DFT results

r2SCAN with HSE06's shift gives amorphous AsSeS (atomic ratio As:Se:S = 36:32:32) (remark: a learned potential made the glass) an index of refraction (n) for 1550 nm light of 2.598.
r2SCAN+rVV10 gives amorphous InSbSe (atomic ratio In:Sb:Se = 19:27:54) (remark: a learned potential made the glass) a mass density ρ_m of 5.454 g cm⁻³, a Young modulus of 25.0 GPa, a mean number of nearest neighbours of 3.12, an average bond length of 2.699 Å and a formation energy per atom of -0.323 eV/atom.